{"compound": "Tc6PdPt", "space_group": "P-6m2", "method": "r2SCAN", "imaginary part of the interband dielectric function at 3 eV": 39, "imaginary part of the interband dielectric function at 5 eV": 10}
{"compound": "Ti5Si2P", "space_group": "I4/mcm", "method": "r2SCAN", "imaginary part of the interband dielectric function at 0.5 eV": 77, "imaginary part of the interband dielectric function at 0.75 eV": 34, "imaginary part of the interband dielectric function at 1 eV": 29, "imaginary part of the interband dielectric function at 1.25 eV": 24, "imaginary part of the interband dielectric function at 1.5 eV": 22, "imaginary part of the interband dielectric function at 2 eV": 18}
{"compound": "MgIrPdZn", "space_group": "Pmmm", "method": "r2SCAN", "imaginary part of the interband dielectric function at 3 eV": 10, "imaginary part of the interband dielectric function at 5 eV": 5.2}
{"compound": "Y2Ru3Si", "space_group": "P6_3/mmc", "method": "r2SCAN", "imaginary part of the interband dielectric function at 0.5 eV": 91, "imaginary part of the interband dielectric function at 0.75 eV": 63, "imaginary part of the interband dielectric function at 1 eV": 53, "imaginary part of the interband dielectric function at 1.25 eV": 42, "imaginary part of the interband dielectric function at 1.5 eV": 29, "imaginary part of the interband dielectric function at 2 eV": 26}
{"compound": "CaSn5", "space_group": "Immm", "method": "r2SCAN", "imaginary part of the interband dielectric function at 0.5 eV": 110, "imaginary part of the interband dielectric function at 0.75 eV": 74, "imaginary part of the interband dielectric function at 1 eV": 67, "imaginary part of the interband dielectric function at 1.25 eV": 48, "imaginary part of the interband dielectric function at 1.5 eV": 40, "imaginary part of the interband dielectric function at 2 eV": 18}
{"compound": "TaFeNiPt", "space_group": "Pmmm", "method": "r2SCAN", "imaginary part of the interband dielectric function at 0.5 eV": 47, "imaginary part of the interband dielectric function at 0.75 eV": 48, "imaginary part of the interband dielectric function at 1 eV": 41, "imaginary part of the interband dielectric function at 1.25 eV": 42, "imaginary part of the interband dielectric function at 1.5 eV": 37, "imaginary part of the interband dielectric function at 2 eV": 31}
{"compound": "Y3Rh4Sn", "space_group": "R-3m", "method": "r2SCAN", "imaginary part of the interband dielectric function at 0.5 eV": 83, "imaginary part of the interband dielectric function at 0.75 eV": 61, "imaginary part of the interband dielectric function at 1 eV": 29, "imaginary part of the interband dielectric function at 1.25 eV": 20, "imaginary part of the interband dielectric function at 1.5 eV": 13, "imaginary part of the interband dielectric function at 2 eV": 11}
{"compound": "ScMnFe4", "space_group": "F-43m", "method": "r2SCAN", "imaginary part of the interband dielectric function at 0.5 eV": 50, "imaginary part of the interband dielectric function at 0.75 eV": 51, "imaginary part of the interband dielectric function at 1 eV": 43, "imaginary part of the interband dielectric function at 1.25 eV": 31, "imaginary part of the interband dielectric function at 1.5 eV": 23, "imaginary part of the interband dielectric function at 2 eV": 22}
{"compound": "YRu2IrC", "space_group": "P4/mmm", "method": "r2SCAN", "imaginary part of the interband dielectric function at 0.5 eV": 20, "imaginary part of the interband dielectric function at 0.75 eV": 29, "imaginary part of the interband dielectric function at 1 eV": 19, "imaginary part of the interband dielectric function at 1.25 eV": 13, "imaginary part of the interband dielectric function at 1.5 eV": 15, "imaginary part of the interband dielectric function at 2 eV": 19}
{"compound": "Ca3ScSn12", "space_group": "P4/mmm", "method": "r2SCAN", "imaginary part of the interband dielectric function at 0.5 eV": 154, "imaginary part of the interband dielectric function at 0.75 eV": 110, "imaginary part of the interband dielectric function at 1 eV": 84, "imaginary part of the interband dielectric function at 1.25 eV": 52, "imaginary part of the interband dielectric function at 1.5 eV": 39, "imaginary part of the interband dielectric function at 2 eV": 21}
{"compound": "Ni9Zn2Al", "space_group": "P4/mmm", "method": "r2SCAN", "imaginary part of the interband dielectric function at 3 eV": 9.1, "imaginary part of the interband dielectric function at 5 eV": 7.5}
{"compound": "Sc3Pt2Si3", "space_group": "Cmcm", "method": "r2SCAN", "imaginary part of the interband dielectric function at 0.5 eV": 57, "imaginary part of the interband dielectric function at 0.75 eV": 41, "imaginary part of the interband dielectric function at 1 eV": 27, "imaginary part of the interband dielectric function at 1.25 eV": 22, "imaginary part of the interband dielectric function at 1.5 eV": 21, "imaginary part of the interband dielectric function at 2 eV": 16}
{"compound": "TiMnFeSb", "space_group": "F-43m", "method": "r2SCAN", "imaginary part of the interband dielectric function at 3 eV": 12, "imaginary part of the interband dielectric function at 5 eV": 10}
{"compound": "CoGa5", "space_group": "I4/mcm", "method": "r2SCAN", "imaginary part of the interband dielectric function at 0.5 eV": 31, "imaginary part of the interband dielectric function at 0.75 eV": 25, "imaginary part of the interband dielectric function at 1 eV": 29, "imaginary part of the interband dielectric function at 1.25 eV": 28, "imaginary part of the interband dielectric function at 1.5 eV": 45, "imaginary part of the interband dielectric function at 2 eV": 52}
{"compound": "GdTl", "space_group": "P4/mmm", "method": "r2SCAN", "imaginary part of the interband dielectric function at 0.5 eV": 40, "imaginary part of the interband dielectric function at 0.75 eV": 36, "imaginary part of the interband dielectric function at 1 eV": 29, "imaginary part of the interband dielectric function at 1.25 eV": 19, "imaginary part of the interband dielectric function at 1.5 eV": 19, "imaginary part of the interband dielectric function at 2 eV": 20}
{"compound": "Pd5AlP", "space_group": "P4/mmm", "method": "r2SCAN", "imaginary part of the interband dielectric function at 0.5 eV": 12, "imaginary part of the interband dielectric function at 0.75 eV": 25, "imaginary part of the interband dielectric function at 1 eV": 38, "imaginary part of the interband dielectric function at 1.25 eV": 67, "imaginary part of the interband dielectric function at 1.5 eV": 37, "imaginary part of the interband dielectric function at 2 eV": 30}
{"compound": "Ti2N2S", "space_group": "P63/mmc", "method": "r2SCAN", "imaginary part of the interband dielectric function at 3 eV": 14, "imaginary part of the interband dielectric function at 5 eV": 9.3}
{"compound": "Pd6AuH3", "space_group": "P1", "method": "r2SCAN", "imaginary part of the interband dielectric function at 0.5 eV": 66, "imaginary part of the interband dielectric function at 0.75 eV": 50, "imaginary part of the interband dielectric function at 1 eV": 36, "imaginary part of the interband dielectric function at 1.25 eV": 28, "imaginary part of the interband dielectric function at 1.5 eV": 23, "imaginary part of the interband dielectric function at 2 eV": 17}
{"compound": "CsVSe3", "space_group": "C222_1", "method": "r2SCAN+rVV10", "imaginary part of the interband dielectric function at 3 eV": 6.2, "imaginary part of the interband dielectric function at 5 eV": 4.2}
{"compound": "BaAuGa2Sn", "space_group": "Imm2", "method": "r2SCAN", "imaginary part of the interband dielectric function at 3 eV": 15, "imaginary part of the interband dielectric function at 5 eV": 5.6}
{"compound": "ordered Cr2Ga0.5Al0.5", "space_group": "P4/mmm", "method": "r2SCAN", "imaginary part of the interband dielectric function at 3 eV": 18, "imaginary part of the interband dielectric function at 5 eV": 9.7}
{"compound": "Cu2Zn", "space_group": "Cmmm", "method": "r2SCAN", "imaginary part of the interband dielectric function at 0.5 eV": 74, "imaginary part of the interband dielectric function at 0.75 eV": 19, "imaginary part of the interband dielectric function at 1 eV": 6.4, "imaginary part of the interband dielectric function at 1.25 eV": 3.1, "imaginary part of the interband dielectric function at 1.5 eV": 1.9, "imaginary part of the interband dielectric function at 2 eV": 1.6}
{"compound": "Ba2LaAl2As4", "space_group": "C2/m", "method": "r2SCAN+rVV10", "imaginary part of the interband dielectric function at 0.5 eV": 14, "imaginary part of the interband dielectric function at 0.75 eV": 7.0, "imaginary part of the interband dielectric function at 1 eV": 3.8, "imaginary part of the interband dielectric function at 1.25 eV": 2.7, "imaginary part of the interband dielectric function at 1.5 eV": 2.2, "imaginary part of the interband dielectric function at 2 eV": 4.7}
{"compound": "Ba3LaS4", "space_group": "Cmmm", "method": "r2SCAN+rVV10", "imaginary part of the interband dielectric function at 0.5 eV": 0.26, "imaginary part of the interband dielectric function at 0.75 eV": 1.3, "imaginary part of the interband dielectric function at 1 eV": 0.40, "imaginary part of the interband dielectric function at 1.25 eV": 0.30, "imaginary part of the interband dielectric function at 1.5 eV": 0.73, "imaginary part of the interband dielectric function at 2 eV": 0.38}